Computed values

When an O atom (bonded to 1 In and 3 Zn; to 4 Zn without the defect; 2.13 Å from the defect) at interstitial H (charge -1; as H on metal; nearest metals Zn at 1.5 Å, Zn at 1.8 Å, Zn at 1.9 Å, Zn at 2.9 Å and Zn at 3.4 Å) in amorphous indium gallium zinc oxide with an atomic ratio of In:Ga:Zn = 2:1:3 is calculated with LAK on r2SCAN geometries (remark: such values missed their lab check; a learned potential made the glass; usually not the lowest form at this charge; includes a lasting rearrangement of the glass), the ¹⁷O QCC (C_Q) is 2.11 MHz.
When an O atom (bonded to 2 Ga and 2 Zn; 3.47 Å from the defect) at interstitial H (charge -1; as H on metal; nearest metals Zn at 1.7 Å, Zn at 1.7 Å, Ga at 3.1 Å, Ga at 3.2 Å and Ga at 3.4 Å) in amorphous Ga-Zn oxide (Ga:Zn = 1:1) is calculated with DFT-r2SCAN (remark: such values missed their lab check; a learned potential made the glass; usually not the lowest form at this charge), the ¹⁷O QCC (C_Q) is -3.36 MHz and the asymmetry ηQ of the quadrupole coupling tensor is 0.38.
When an O atom (bonded to 1 In and 2 Ga; 1.90 Å from the defect) at interstitial H (charge +1; as a hydroxyl; nearest metals Ga at 2.4 Å, Ga at 2.5 Å, Ga at 2.5 Å, Ga at 2.6 Å and In at 3.2 Å) in amorphous In-Ga-O with In:Ga = 1:1 is calculated with HSE06 on r2SCAN geometries (remark: such values missed their lab check; a learned potential made the glass), the ¹⁷O QCC (C_Q) is 4.57 MHz.
We ran DFT-r2SCAN on an O atom (bonded to 3 In; 3.01 Å from the defect) at interstitial H (charge +1; as a hydroxyl; nearest metals Zn at 2.4 Å, Ga at 2.4 Å, In at 2.6 Å, In at 2.6 Å and In at 2.7 Å) in amorphous indium gallium zinc oxide with an atomic ratio of In:Ga:Zn = 1:2:1 (remark: such values missed their lab check; a learned potential made the glass) and found that its ¹⁷O QCC (C_Q) is 5.10 MHz and its asymmetry ηQ of the quadrupole coupling tensor is 0.71.
When an O atom (bonded to 1 In and 2 Ga; to 3 Ga without the defect; 3.89 Å from the defect) at an O vacancy (charge 0; the missing O was bonded to 2 In and 1 Ga; nearest metals Ga at 1.6 Å, In at 1.7 Å, In at 2.7 Å, In at 2.9 Å and Ga at 3.4 Å) in amorphous In-Ga-O with In:Ga = 1:2 is calculated with DFT-r2SCAN (remark: such values missed their lab check; a learned potential made the glass; the sign means little, as η is near 1), the ¹⁷O QCC (C_Q) is -3.96 MHz and the asymmetry ηQ of the quadrupole coupling tensor is 0.98.
When an O atom (bonded to 1 Ga and 2 Zn at 1.85 to 1.94 Å) in amorphous Ga-Zn-O with Ga:Zn = 1:2 (pristine, quenched model 5) is calculated with LAK on r2SCAN geometries (remark: such values missed their lab check; a learned potential made the glass), the ¹⁷O QCC (C_Q) is 3.85 MHz.
When an O atom (bonded to 3 In and 1 Zn; 2.74 Å from the defect) at interstitial H (charge -1; as H on metal; nearest metals Zn at 1.6 Å, Ga at 2.9 Å, In at 3.0 Å, Zn at 3.0 Å and In at 3.5 Å) in amorphous indium gallium zinc oxide with an atomic ratio of In:Ga:Zn = 2:1:2 is calculated with HSE06 on r2SCAN geometries (remark: such values missed their lab check; a learned potential made the glass; usually not the lowest form at this charge), the ¹⁷O QCC (C_Q) is -2.93 MHz.
We ran HSE06 on r2SCAN geometries on an O atom (neighbours Zn at 1.97 Å (which has 4 O), In at 2.08 Å (4 O), In at 2.16 Å (5 O), In at 2.55 Å (6 O); 3.02 Å from the defect) at interstitial H (charge -1; as H on metal; nearest metals Zn at 1.7 Å, In at 2.0 Å, Zn at 2.7 Å, In at 2.8 Å and Zn at 2.9 Å) in amorphous In-Zn oxide (In:Zn = 1:2) (remark: such values missed their lab check; a learned potential made the glass; usually not the lowest form at this charge; includes a lasting rearrangement of the glass; the sign means little, as η is near 1) and found that its ¹⁷O QCC (C_Q) is 1.48 MHz and its asymmetry ηQ of the quadrupole coupling tensor is 0.84.
We ran LAK on r2SCAN geometries on an O atom (bonded to 1 Ga and 2 Zn at 1.83 to 1.99 Å) in amorphous Ga-Zn oxide (Ga:Zn = 5:1) (defect-free, quenched sample 3) (remark: such values missed their lab check; a learned potential made the glass) and found that its ¹⁷O QCC (C_Q) is 5.31 MHz.
We ran r2SCAN with semicore states on an O atom (bonded to 1 In and 2 Zn at 1.88 to 2.04 Å) in amorphous In-Zn-O with In:Zn = 1:1 (pristine, quenched model 5) (remark: such values missed their lab check; a learned potential made the glass) and found that its ¹⁷O QCC (C_Q) is 3.51 MHz.
When an O atom (bonded to 1 Ga and 2 Zn; 3.69 Å from the defect) at an O vacancy holding one H (charge +1; as H on metal; the missing O was bonded to 2 Ga and 1 Zn; nearest metals Ga at 1.6 Å, Zn at 1.9 Å, Ga at 2.1 Å, Zn at 3.4 Å and Zn at 3.7 Å) in amorphous Ga-Zn-O with Ga:Zn = 2:1 is calculated with LAK on r2SCAN geometries (remark: such values missed their lab check; a learned potential made the glass), the ¹⁷O QCC (C_Q) is 6.22 MHz.
When an O atom (bonded to 2 In and 2 Ga; 2.40 Å from the defect) at an O vacancy holding one H (charge +1; as H on metal; the missing O was bonded to 4 Ga; nearest metals Ga at 1.9 Å, Ga at 2.2 Å, Ga at 2.3 Å, Ga at 2.5 Å and Ga at 3.3 Å) in amorphous In-Ga-O with In:Ga = 1:5 is calculated with LAK on r2SCAN geometries (remark: such values missed their lab check; a learned potential made the glass), the ¹⁷O QCC (C_Q) is -3.68 MHz.
We ran DFT-r2SCAN on an O atom (bonded to 1 In and 2 Ga; 3.16 Å from the defect) at an O vacancy holding one H (charge +1; as H on metal; the missing O was bonded to 1 In, 1 Ga and 1 Zn; nearest metals Ga at 1.8 Å, Zn at 1.9 Å, In at 2.3 Å, Ga at 3.2 Å and Ga at 3.5 Å) in amorphous indium gallium zinc oxide with an atomic ratio of In:Ga:Zn = 3:2:1 (remark: such values missed their lab check; a learned potential made the glass) and found that its ¹⁷O QCC (C_Q) is 4.75 MHz and its asymmetry ηQ of the quadrupole coupling tensor is 0.44.
When an O atom (bonded to 2 Ga and 2 Zn; 2.59 Å from the defect) at interstitial H (charge +1; as a hydroxyl; nearest metals Ga at 2.3 Å, Zn at 2.4 Å, Zn at 2.5 Å, Zn at 2.7 Å and Ga at 2.9 Å) in amorphous In-Ga-Zn oxide (In:Ga:Zn = 1:3:2) is calculated with LAK on r2SCAN geometries (remark: such values missed their lab check; a learned potential made the glass; includes a lasting rearrangement of the glass), the ¹⁷O QCC (C_Q) is 1.70 MHz.
We ran HSE06 on r2SCAN geometries on an O atom (bonded to 1 Ga and 3 Zn; to 1 Ga and 2 Zn without the defect; 3.42 Å from the defect) at an O vacancy holding one H (charge -1; as H on metal; the missing O was bonded to 1 Ga and 2 Zn; nearest metals Zn at 1.2 Å, Zn at 1.8 Å, Ga at 1.9 Å, Zn at 3.3 Å and Ga at 3.8 Å) in low-density non-crystalline InGaZnO4 (mass density 5.53 g/cm³) (remark: such values missed their lab check; a learned potential made the glass; it may ionize in a larger cell; metals trap two of the electrons, and in HSE06 such forms are almost never as stable as charge +1) and found that its ¹⁷O QCC (C_Q) is -2.32 MHz.
When an O atom (bonded to 4 In at 2.10 to 2.43 Å) in amorphous In-Zn-O with In:Zn = 5:1 (pristine, quenched model 3) is calculated with LAK on r2SCAN geometries (remark: such values missed their lab check; a learned potential made the glass), the ¹⁷O QCC (C_Q) is 4.59 MHz.